Within GLLB-SC, GaAl2P2As (space group P3m1) (+3% biaxial strain in the (0001) plane) is found to have a directionally averaged hole effective mass (harmonic mean) of 0.306 m_0.
TiSiC2 (space group P3m1) was studied in DFT (r2SCAN), where its directionally averaged hole effective mass (harmonic mean) equals 0.394 m_0.
Within vdW-DF-cx, tetragonal rutile tin dioxide (at 1.5 GPa) is found to have a directionally averaged hole effective mass (harmonic mean) of 1.455 m_0.
cubic strontium fluoride was studied in RPBE, where its directionally averaged hole effective mass (harmonic mean) equals 2.442 m_0.
T2-MgAl2C2 (+2% uniaxial strain along [11-20], other dimensions held) was studied in DFT-PBEsol (remark: doubtful), where its directionally averaged hole effective mass (harmonic mean) equals 0.639 m_0.
Cu2ICl (space group P-4m2) was studied in DFT-PBE, where its directionally averaged hole effective mass (harmonic mean) equals 0.588 m_0.
InBPSb (space group R3m) was studied in LDA+SOC (remark: doubtful: the gap is so narrow that the bands may be inverted), where its directionally averaged hole effective mass (harmonic mean) equals 0.132 m_0.
Within DFT-PBEsol, BaMg2Sb2 (space group P-3m1) is found to have a directionally averaged hole effective mass (harmonic mean) of 0.224 m_0, a Hill-averaged shear modulus G_H of 25.78 GPa, a polycrystalline Young's modulus (Hill) of 63.54 GPa, an elastic stiffness constant C11 of 75.04 GPa and an elastic stiffness constant C12 of 23.34 GPa.
cubic rubidium selenide (+2.4% biaxial strain in the (001) plane) was studied in DFT (r2SCAN) (remark: doubtful), where its directionally averaged hole effective mass (harmonic mean) equals 2.634 m_0.
rock salt strontium sulfide (space group Fm-3m) (-1.2% uniaxial strain along [111]) was studied in DFT (r2SCAN), where its directionally averaged hole effective mass (harmonic mean) equals 0.612 m_0.
In the lab, unstrained GaAs (F-43m) shows a hole mass of 0.5 m_e (298 K). cubic gallium arsenide (+2.25% shear strain between [110] and [001]) was studied in DFT-PBEsol (remark: doubtful: the gap is so narrow that the bands may be inverted), where its directionally averaged hole effective mass (harmonic mean) equals 0.058 m_0.
Within PBE+D3(BJ), B3P2N (space group Imm2) is found to have a directionally averaged hole effective mass (harmonic mean) of 0.290 m_0 and an energy relative to the composition-weighted average of BP and BN in their F-43m forms of 327.0 meV atom⁻¹.
zinc blende SiGe (space group F-43m) (+0.5% biaxial strain in the (001) plane) was studied in DFT-PBE, where its directionally averaged hole effective mass (harmonic mean) equals 0.144 m_0.
Within DFT-PBEsol, magnesium germanium nitride (space group R-3m) is found to have a directionally averaged hole effective mass (harmonic mean) of 0.693 m_0, a Hill-averaged shear modulus G_H of 152.9 GPa, a polycrystalline Young's modulus (Hill) of 365.2 GPa, an elastic stiffness constant C11 of 456.5 GPa and an elastic stiffness constant C12 of 115.0 GPa.
Experiment gives ZnO (wurtzite, P63mc) at ambient pressure a hole mass of 0.59 m_e. Within DFT-PBE, wurtzite zinc oxide (space group P6_3mc) (at 5 GPa) is found to have a directionally averaged hole effective mass (harmonic mean) of 0.493 m_0.
As measured, Cu2O (Pn-3m) has a hole mass of 0.7 m_e. Cu2O (space group Pn-3m) was studied in TPSS, where its directionally averaged hole effective mass (harmonic mean) equals 0.416 m_0.
K2NiF4-type barium orthostannate (+1.6% uniaxial strain along [001], other dimensions held) was studied in GLLB-SC, where its directionally averaged hole effective mass (harmonic mean) equals 1.960 m_0.
antifluorite lithium selenide (space group Fm-3m) (+1% biaxial strain in the (001) plane) was studied in PBE+SOC, where its directionally averaged hole effective mass (harmonic mean) equals 0.567 m_0.
BeTe (space group F-43m) (+0.5% uniaxial strain along [111]) was studied in PBE+D3(BJ), where its directionally averaged hole effective mass (harmonic mean) equals 0.269 m_0.
Sr2ZnN2 (space group I4/mmm) (on the lattice of Ca2ZnN2) was studied in DFT-PBE, where its directionally averaged hole effective mass (harmonic mean) equals 0.624 m_0.
AlB2N2P (space group I-4m2) was studied in DFT-PBEsol, where its directionally averaged hole effective mass (harmonic mean) equals 0.371 m_0.
Within DFT-PBEsol, MgHgS2 (space group P-4m2) (-2% uniaxial strain along [001]) is found to have a directionally averaged hole effective mass (harmonic mean) of 0.338 m_0, a Hill-averaged shear modulus G_H of 16.27 GPa, a polycrystalline Young's modulus (Hill) of 44.68 GPa, an elastic stiffness constant C11 of 91.27 GPa and an elastic stiffness constant C12 of 40.71 GPa.
B2AsSb (space group R3m) (+3% uniaxial strain along [0001], other dimensions held) was studied in DFT (LDA), where its directionally averaged hole effective mass (harmonic mean) equals 0.240 m_0, its strain energy equals 12.23 meV atom⁻¹ and its stress along the uniaxial loading direction (positive for tension) equals 8.267 GPa.
Within DFT (LDA), cubic aluminum arsenide (-3.6% uniaxial strain along [110], other dimensions held) is found to have a directionally averaged hole effective mass (harmonic mean) of 0.240 m_0.
rock salt strontium telluride was studied in GLLB-SC, where its directionally averaged hole effective mass (harmonic mean) equals 0.414 m_0.
B1 barium sulfide (-0.75% biaxial strain in the (111) plane) was studied in RPBE, where its directionally averaged hole effective mass (harmonic mean) equals 0.617 m_0.
Within DFT (LDA), cubic potassium bismuthide (at 0.5 GPa) (remark: doubtful) is found to have a directionally averaged hole effective mass (harmonic mean) of 0.262 m_0.
Within DFT-PBEsol, CdZn2SeTe2 (space group I-4m2) is found to have a directionally averaged hole effective mass (harmonic mean) of 0.160 m_0, a Hill-averaged shear modulus G_H of 20.61 GPa, a polycrystalline Young's modulus (Hill) of 54.49 GPa, an elastic stiffness constant C11 of 83.86 GPa and an elastic stiffness constant C12 of 26.61 GPa.
Within PBE+D3, cubic BAs (space group F-43m) (-1.2% biaxial strain in the (001) plane) is found to have a directionally averaged hole effective mass (harmonic mean) of 0.231 m_0, a strain energy of 3.910 meV atom⁻¹ and an average in-plane normal stress (+ tensile, − compressive) of -3.829 GPa.
zinc blende boron phosphide (space group F-43m) was studied in PBEsol+D3(BJ), where its directionally averaged hole effective mass (harmonic mean) equals 0.278 m_0.
GaAl2Sb2As (space group I-4m2) was studied in DFT-PBEsol, where its directionally averaged hole effective mass (harmonic mean) equals 0.110 m_0, its Hill-averaged shear modulus G_H equals 32.48 GPa, its polycrystalline Young's modulus (Hill) equals 82.21 GPa, its elastic stiffness constant C11 equals 108.8 GPa and its elastic stiffness constant C12 equals 24.47 GPa.
Cd2HgS2Se (space group I-4m2) was studied in GLLB-SC, where its directionally averaged hole effective mass (harmonic mean) equals 0.233 m_0.